{"formula": "Mn at the coincidence interface of Ru(0001) with TiN(001)", "case": "substituting for Ru 1.4 Å from the interface plane, one solute atom per 1.01 nm², matched at 16:11 surface cells, rotated by 4.3°, TiN strained by 3.1% and -0.2%", "xc": "r2SCAN meta-GGA", "remark": "not checked against measurements; an idealized interface, with no sites tried inside the TiN", "segregation energy from a substitutional site in bulk Ru (negative if bound) [eV]": -0.40}